DFT results

With LAK on r²SCAN geometries, we obtain for an In atom (bonded to 5 O; 2.52 Å from the defect) at an O vacancy holding two H (charge +2; as one H on metal and a hydroxyl; the missing O was bonded to 2 In and 1 Ga; nearest metals Ga at 1.9 Å, In at 2.7 Å, Ga at 3.0 Å, Ga at 3.2 Å and In at 3.4 Å) in amorphous InGaO_x (In/Ga = 1/2) (remark: such values missed their lab check, which had only other elements; a learned potential made the glass) a quadrupole coupling C_Q of ¹¹⁵In of -160 MHz. Calculations on interstitial nitrogen near the interface of SiO$_2$ on Si$_3$N$_4$ (interface 2, 1.1 Å into a-SiO$_2$, charge +1: bonded to 1 N + 1 Si, charge -3: bonded to 3 Si) with HISS (remark: one site in one model; a metastable level in HSE06; includes a wider rearrangement of the stack; the defect moves or rebonds away from this site; not converged with the cell's size; the same calculation in HSE06 missed its lab check) yield a transition level above valence band of amorphous Si3N4 (-1/-2) of 4.00 eV. With r²SCAN ΔSCF on r²SCAN+rVV10 geometries, we obtain for a Cl atom (bonded to W) of intact adsorbed WOCl4 on clean NiAl(110) slab (surface coverage 1.08 nm⁻²) (remark: its lab check passed, but had no case like this; partly dissociated, with a bond stretched by over 18%; a charge-transfer final state, so the main line may lie higher) a core-level Cl 2p3/2 binding energy (from the Fermi level, calibrated to one measured line) of 197.78 eV. With DD-r²SCAN, we obtain for boron on the carbon site in zinc-blende SiC (spin magnetic moments of 1 and 0 μB in charge states 0 and -1, respectively) (remark: the carrier changes its orbital on the way; such barriers missed their lab check, and real ones can be far lower) a classical capture barrier from the configuration-coordinate curves (electron capture at charge 0) of 0.80 eV, a Marcus capture barrier (electron capture at charge 0) of 1.17 eV and a Marcus capture barrier (hole capture at charge -1) of 0.11 eV. Calculations on gaseous Co(OC6H5)Cp with ωB97M-V//ωB97X-D3(BJ) (remark: a ground state's spin is unsure) yield a ground-state spin multiplicity of 4. Calculations on an In atom (neighbours O at 2.05, 2.08, 2.09, 2.14 and 2.29 Å; nearest metal Ga at 3.03 Å; 2.59 Å from the defect) at an O vacancy (charge +2; the missing O was bonded to 1 In, 1 Ga and 1 Zn; nearest metals Zn at 1.8 Å, Ga at 2.0 Å, In at 2.6 Å, In at 3.3 Å and In at 3.4 Å) in amorphous In-Ga-Zn oxide (In:Ga:Zn = 3:1:2) with HSE06 ΔSCF on r²SCAN geometries (remark: not checked against measurements; a learned potential made the glass; the structure isn't a minimum in HSE06; without the cell's charged background, about 0.2 eV higher per unit of positive charge) yield a core-level In 3d binding-energy shift (relative to its element's mean in the defect-free film) of 0.33 eV. With HSE06, we obtain for the tantalum-carbon pair (Ta$_{Hf}$–C$_{O}$) in ZrHfO$_4$ (space group #7) (polar orthorhombic phase, Hf and Zr in alternate (001) planes, charge 0, spin 1/2, on the O site with 2 Hf and 1 Zr at a mean 2.11 Å, about C1 symmetry, nucleus: Hf with 6 O at 2.05 to 2.25 Å and 1 C at 2.23 Å, 2.23 Å from the atom with the most spin) (remark: hardly checked against measurements for such a metal; this charge is never the stable one; the isotropic part lacks core polarization) an isotropic ¹⁷⁷Hf hyperfine coupling a of -11.5 MHz and an axial ¹⁷⁷Hf hyperfine coupling b (A∥ = a + 2b) of 0.61 MHz. Calculations on a Ga atom (bonded to 4 O; to 5 O without the defect; 3.40 Å from the defect) at interstitial H (charge +1; as a hydroxyl; nearest metals Zn at 2.6 Å, Zn at 2.6 Å, Zn at 2.7 Å, Zn at 3.1 Å and Ga at 3.4 Å) in amorphous GaZnO_x (Ga/Zn = 1/5) with r2SCAN (remark: such values missed their lab check; a learned potential made the glass; includes a lasting rearrangement of the glass) yield a quadrupole coupling C_Q of ⁷¹Ga of 14.1 MHz and a field-gradient asymmetry η of 0.35. With ωB97X-D3(BJ), we obtain for the gas-phase TS for protolytic formation of Ta(CH$_3$CH$_2$O)(CH$_3$)$_2$Cl$_2$ from Ta(CH$_3$)$_3$Cl$_2$ and CH$_3$CH$_2$OH with release of CH$_4$ (on the S = 0 spin surface) a H-C distance (forming bond) of 1.50 Å and a H-C Mayer bond order (forming bond) of 0.33. Calculations on the etch step (*Si)(*SiH)SiBr2 + Br2(g) → (*Si)SiBr3 + *SiHBr (Br2 breaking the Si-Si chain bond; once the site has reacted with 1 HBr) on H-Si(110) surface with each top Si atom singly terminated (cell area 1.25 nm²) with r²SCAN+rVV10 (remark: a ligand bridges two atoms, which the equation doesn't show) yield a length of the new Si-Br bond in the product (shorter of two) of 2.44 Å and a length of the new Si-Br bond in the product (longer of two) of 2.44 Å. With HSE06 on r²SCAN geometries, we obtain for a Zn atom (bonded to 4 O; 3.93 Å from the defect) at interstitial H (charge -1; as H on metal; nearest metals Zn at 1.7 Å, In at 2.0 Å, Zn at 2.7 Å, In at 2.8 Å and Zn at 2.9 Å) in amorphous InZnO_x (In/Zn = 1/2) (remark: such values missed their lab check; a learned potential made the glass; usually not the lowest form at this charge; includes a lasting rearrangement of the glass) a quadrupole coupling C_Q of ⁶⁷Zn of 19.8 MHz. With optB88-vdW//rev-vdW-DF2, we obtain for the reaction MoH2(EtCp)2* → MoH2(EtCp)* + (EtCp)* on Mo(110) precovered with 9.1 O per nm² (supercell area of 1.75 nm²) (remark: the same calculation in rev-vdW-DF2 missed its lab check on clean surfaces' barriers; an adsorbate's ring lies on the surface, and has nearly left its metal) an activation barrier from the adsorbed reactant of 0.17 eV. With DD-PBE0 on HSE06 geometries, we obtain for Cd on Ga's site next to Sn on Ga's site in wurtzite GaN (space group P63mc) (charge +1, spin 1/2, about Cs symmetry, nucleus: N with 3 Ga at 1.90 to 1.92 Å and 1 Cd at 2.13 Å, 3.57 Å from the atom with the most spin, mean of 2 alike) an isotropic ¹⁴N hyperfine coupling a of 1.53 MHz, an axial ¹⁴N hyperfine coupling b (A∥ = a + 2b) of 3.18 MHz, a quadrupole coupling eQVzz/h of ¹⁴N of 0.71 MHz and a net spin on the atom (in its Voronoi cell) of 0.059 electrons. With RPBE//rev-vdW-DF2, we obtain for the reaction IrCp(CO)2* + O* → Ir(cyclo[CCHCHCHCH])(CO)2* + OH* on Ir(211) precovered with 7.7 O per nm² (supercell area of 1.82 nm²) (remark: an adsorbed state may be short-lived) an activation barrier from the separately adsorbed reactants of 0.96 eV. With HSE06 on r²SCAN geometries, we obtain for an O atom (bonded to 2 Ga and 1 Zn; 3.19 Å from the defect) at interstitial H (charge +1; as a hydroxyl; nearest metals Ga at 2.4 Å, Ga at 2.5 Å, Ga at 2.6 Å, Zn at 2.9 Å and Zn at 3.1 Å) in amorphous GaZnO_x (Ga/Zn = 1/1) (remark: such values missed their lab check; a learned potential made the glass; includes a lasting rearrangement of the glass; the sign means little, as η is near 1) a quadrupole coupling C_Q of ¹⁷O of -4.46 MHz. Calculations on the reaction RhCl(CO)* → RhCl* + CO* on Rh(211) precovered with 15.0 O per nm² (1.07 nm² cell) with harmonic transition-state theory on RPBE//rev-vdW-DF2 (remark: the surface itself rearranges; the layer rearranges into a higher form than its reference, and a lower one may exist; an adsorbed state may be short-lived; the search may have missed a lower arrangement of the layer) yield a log10 of the backward rate constant in s⁻¹ (300 °C, per site at unit coverages) of 4.6. With r2SCAN, we obtain for an In atom (bonded to 5 O; 3.94 Å from the defect) at an O vacancy (charge +2; the missing O was bonded to 1 In, 2 Ga and 1 Zn; nearest metals In at 2.3 Å, Ga at 2.3 Å, Ga at 2.4 Å, Zn at 2.9 Å and Ga at 3.0 Å) in amorphous InGaZnO_x (In/Ga/Zn molar ratio 3/2/1) (remark: such values missed their lab check, which had only other elements; a learned potential made the glass) a quadrupole coupling C_Q of ¹¹⁵In of -324 MHz and a field-gradient asymmetry η of 0.76. Calculations on the aluminum-aluminum pair (Al$_{Si}$–Al$_{Si}$) in ZrSiO$_4$ (space group #141) (charge -1, spin 1/2, about Cs symmetry, nucleus: O with 1 Al at 1.73 Å and 2 Zr at 2.05 to 2.20 Å, 2.78 Å from the atom with the most spin, mean of 2 alike) with HSE06 (remark: this charge is never the stable one) yield an isotropic ¹⁷O hyperfine coupling a of -4.33 MHz, an axial ¹⁷O hyperfine coupling b (A∥ = a + 2b) of -6.11 MHz, a net spin on the atom (in its Voronoi cell) of 0.034 electrons, a net s spin on the atom (in its PAW sphere) of 0.001 electrons and a net p spin on the atom (in its PAW sphere) of 0.031 electrons. With RPBE, we obtain for the P_Al substitutional defect at the coincidence interface between IrAl(110) and O-terminated SiO$_2$(0001) (α-quartz) (1 solute per 1.27 nm², 10:6 surface unit cell match, twist angle 0°, SiO$_2$ strain 1.4% and -0.6%) (remark: the same calculation in r2SCAN missed its lab check; an idealized interface, with no sites tried inside the SiO2; the partner has distorted; the conductor would break within itself first; the fracture surfaces are metastable; the bare oxygen-rich face may have a lower form) a Rice-Wang change in the work of separation per solute atom (negative if embrittling) (solute on the IrAl fracture surface) of -1.70 eV. With r²SCAN with a full core hole, we obtain for an O atom (of a hydroxyl; neighbours Ga at 1.95 Å (which has 5 O), Zn at 1.97 Å (4 O); H at 0.990 Å; 0.99 Å from the defect) at interstitial H (charge +1; as a hydroxyl; nearest metals Zn at 2.2 Å, Zn at 2.6 Å, Ga at 2.7 Å, Ga at 2.8 Å and In at 2.9 Å) in amorphous InGaZnO_x (In/Ga/Zn molar ratio 1/2/1) (remark: such values missed their lab check; a learned potential made the glass) a shift of the onset of the O K-edge absorption (relative to the same atom without the defect) of 1.23 eV and a shift of the centroid of the O K-edge absorption (relative to the same atom without the defect) of 0.91 eV. Calculations on the etch reaction SrF2(s) + 2 CH3COOH(g) → Sr(CH3COO)2(g) + 2 HF(g) of crystalline SrF$_2$ (space group Fm-3m) with ωB97M-V//r²SCAN+rVV10 (remark: only r2SCAN+rVV10 has a lab check's verdict) yield an overall reaction energy per atom removed of 3.82 eV. With r2SCAN, we obtain for a Zn atom (with a share of the trapped electrons; neighbours O at 1.96 and 1.96 Å; nearest metal Zn at 2.37 Å; 4.57 Å from the defect) at interstitial H (charge -1; as a hydroxyl; nearest metals Zn at 2.4 Å, Zn at 2.4 Å, Ga at 2.5 Å, Zn at 2.9 Å and Zn at 3.1 Å) in amorphous Ga-Zn oxide (Ga:Zn = 1:2) (remark: not checked against measurements; a learned potential made the glass; metals trap two of the electrons, and in HSE06 such forms are almost never as stable as charge +1; includes a lasting rearrangement of the glass; without the cell's charged background, about 0.2 eV higher per unit of positive charge; with the core hole its sign may differ) an initial-state Zn 1s binding-energy shift (relative to its element's mean in the defect-free film) of 1.41 eV and an initial-state Zn 1s binding-energy shift (relative to the same atom without the defect) of 1.32 eV. Calculations on the reaction Ru(PhEt)(chd)* + O* → Ru(cyclo[CH2CHCHCHCHCH])(PhEt)* + OH* on Ru(10-11) (PhEt: ethylbenzene, chd: 1,3-cyclohexadiene) with optB88-vdW//rev-vdW-DF2 (remark: the same calculation in rev-vdW-DF2 missed its lab check; an adsorbed state has a lower form, perhaps behind a barrier; a lower path, on which other bonds change too, may exist) yield an activation barrier from the separately adsorbed reactants of 2.11 eV. Calculations on the reaction Al(C2H5)2(Cp)* → Al(C2H5)(Cp)* + C2H5* on Al/Cu-terminated θ-CuAl2(101) with rev-vdW-DF2 yield a Al-C distance in the transition state (breaking bond) of 2.18 Å, a magnitude of the transition state's imaginary frequency (rigid slab) of 88 cm-1, a net Bader charge on the adsorbate in the transition state of -0.26 e and a zero-point correction to the forward barrier of 0.00 eV. Calculations on La on Hf's site next to P on Si's site in HfSiO4 (space group I41/amd) (charge -1, spin 1/2, about C1 symmetry, nucleus: La with 8 O at 2.31 to 2.49 Å, part of the defect, 3.84 Å from the atom with the most spin) with HSE06 (remark: this charge is never the stable one; the isotropic part lacks core polarization) yield a principal ¹³⁹La hyperfine value (smallest in size) of 2.99 MHz, a principal ¹³⁹La hyperfine value (middle in size) of 3.02 MHz and a principal ¹³⁹La hyperfine value (largest in size) of 4.20 MHz. Calculations on the hydrogen-nitrogen pair (H$_{i}$–N$_{B}$) in h-BN (at the measured lattice, charge -2, spin 1/2, about C1 symmetry, nucleus: N with 3 B at 1.42 to 1.53 Å, 2.49 Å from the atom with the most spin) with HSE06 yield a principal ¹⁴N hyperfine value (smallest in size) of 5.92 MHz, a principal ¹⁴N hyperfine value (middle in size) of 5.96 MHz, a principal ¹⁴N hyperfine value (largest in size) of 9.23 MHz and a core-polarization part of the isotropic ¹⁴N hyperfine coupling of -0.76 MHz. With PBEsol ΔSCF on r²SCAN+rVV10 geometries, we obtain for a surface Hf atom (bonded to 4 O and 2 F, and to F of the adsorbate; 1.0 Å below the adsorbate-free surface's top heavy atom) beside intact adsorbed ClF3 on surface-fluorinated monoclinic HfO$_2$(001) bearing 7.6 bridging fluorine atoms per square nanometer (surface coverage 0.95 nm⁻²) (remark: its lab check passed, but had no case like this; one of several forms of this termination; the surface is metastable, as it has a lower form; its calibration, in a metal, may not carry over; at best metastable, as a reacted form is lower; less sure for a transition metal in a compound) a core-level Hf 4f7/2 binding energy (from the vacuum level of the adsorbate-free surface, calibrated to one measured line) of 22.36 eV. Calculations on the gas-phase abstraction by NH$_2$ from Rh(EtCp)(CO)2 giving Rh(cyclo[C(CH$_2$CH$_2$)CHCHCHCH])(CO)$_2$ and NH$_3$ with ωB97X-D3(BJ) yield an activation entropy at 298 K and 1 bar (from separated reactants, doublet path) of -150.6 J/(mol K) and a zero-point contribution to the activation enthalpy (from separated reactants, doublet path) of -1.6 kJ/mol. With r²SCAN-D4//ωB97X-D3(BJ), we obtain for the gas-phase dissociation CoCp(CO)(py) → CoCp(CO) + pyridine (py: pyridine) (remark: not checked against measurements; the double hybrid and the other functionals disagree; a ground state's spin is unsure) a bond dissociation energy at 0 K of 0.67 eV. With PBEsol on HSE06 geometries, we obtain for Ge on Si's site next to S on O's site in α-quartz SiO2 (space group P3221) (charge -1, spin 1/2, about C1 symmetry) (remark: a lower, rearranged state exists) a net spin on all the Ge atoms of 0.37 electrons, a net spin on all the O atoms of 0.30 electrons, a net spin on all the S atoms of 0.30 electrons and a net spin on all the Si atoms of 0.03 electrons. With ωB97M-V/SMD//B3LYP-D4 with no outer waters, we obtain for the aqueous conversion of [Hf(C8H4O4)(OH)2(H2O)3] (distorted pentagonal bipyramidal, singlet, ligand bound by 2 carboxyl O) to [Hf(C8H4O4)(OH)2(H2O)2] (octahedral, singlet, ligand bound by 2 carboxyl O) (balanced by liquid water; ligand, in any protonation state: phthalate) (remark: not checked against measurements) a standard Gibbs energy change at 25 °C of -9.0 kJ/mol. Calculations on Si on Au's site in AuAl2 (space group Fm-3m) with PBEsol on r²SCAN geometries (remark: not checked against measurements) yield a solution energy (against bulk Si and bulk Au) of 1.43 eV.